Q: What does r2SCAN give for neutral antisite Al on the Co sublattice in Co2PtCu12Al (C2/m) (pure-element reservoirs, 32-atom supercell) (remark: doubtful)?
A: The E_f is -1.24 eV.